Crystal; Space group; System; Method; Remark; Result
orthorhombic Sc6NiGa5 (010); Cmmm, orthorhombic; t_film = 20.8 Å; r2SCAN+rVV10; doubtful: the result may have an error that comes from the set-up or the analysis; work function 3.9 eV
monoclinic MnPSe4; C2/m, monoclinic; two-dimensional structure, layer number N = 1; rVV10; -; net moment 0.4 μB/atom
trigonal NbTaSi3C5; P3m1, trigonal; -; r2SCAN meta-GGA; -; density of states within about 0.4 eV of the Fermi level 0.248 states/eV per atom
tetragonal Ca2Pt3PdAl4; P-4m2, tetragonal; neutral V_{Pt} (4-fold site), 40 atoms per supercell, pure elements as reference; PET-OMat-S (machine-learned potential); -; defect formation energy 2.3 eV
monoclinic In3Se4 (110); C2/m, monoclinic; t_film = 11.4 Å; HISS; -; density of states within about 0.2 eV of the Fermi level 0.205 states/eV per atom
hexagonal Li2NbVSe4; P-6m2, hexagonal; -; r2SCAN meta-GGA; doubtful: it includes the strain energy of another functional's geometry; energy of formation -1.2 eV/atom
MnPt3Ni8; P2/m; -; r2SCAN meta-GGA; -; "lattice constant a 5.154 Å; lattice constant b 3.646 Å; lattice constant c 8.161 Å"
hexagonal ThHg3; P63/mmc, hexagonal; Au_{Hg}, 1 in every 18 substituted; r2SCAN meta-GGA; -; "lattice constant a 6.783 Å; lattice constant c 4.947 Å; mean distance from the doped site to its 12 nearest neighbours 3.250 Å; change in volume per atom -0.623 %"
monoclinic ordered MoSe1.25Te0.75; Pm, monoclinic; -; HSE06 hybrid DFT; -; "calculated widest gap near the Fermi level 1.199 eV; calculated gap between filled and empty levels 1.199 eV"
cubic CsRbSnBr6; F-43m, cubic; -; MACE-MPA-0+D3(BJ) (machine-learned potential); -; "shear modulus (Hill average) 6.78 GPa; Young's modulus (Hill average) 16.96 GPa; highest zone-centre vibration of the computed cell 206.7 cm⁻¹; energy of mixing from Rb2SnBr6 and Cs2SnBr6 in the Fm-3m structure 1.076 meV/atom; Poisson's ratio (Hill average) 0.251; longitudinal speed of sound in a polycrystal 2.167 km/s"
tetragonal Ti2V2Mn (110); I4/mmm, tetragonal; t_film = 4.3 Å; r2SCAN+rVV10; doubtful; "density of states within about 0.2 eV of the Fermi level 0.997 states/eV per atom; spin polarisation near the Fermi level -30.42 %; largest spin moment on one atom 3.378 μB"
triclinic SrMg2Sn4; P-1, triclinic; -; MS0; -; density of states within about 0.4 eV of the Fermi level 0.392 states/eV per atom